## non-crystalline Al0.68Mg0.23Si0.09O1.43
r2SCAN+rVV10 results
remark: a learned potential made the glass
density: 3.07 g/cc

## non-crystalline Ge0.27Si0.05Te0.21Se0.47
r2SCAN+rVV10 results
remark: a learned potential made the glass
density: 4.38 g/cc

## non-crystalline Si0.5K0.29P0.21O1.67
r2SCAN+rVV10 results
remark: a learned potential made the glass
density: 2.36 g/cc

## non-crystalline silicon strontium tantalum oxynitride (Sr/(Si+Sr+Ta) = 0.4, Ta/(Si+Sr+Ta) = 0.12, N/(N+O) = 0.14)
a learned potential results
density: 4.110 g/cc
total atom concentration: 66.736 atoms/nm³
mean coordination of the cations: 5.354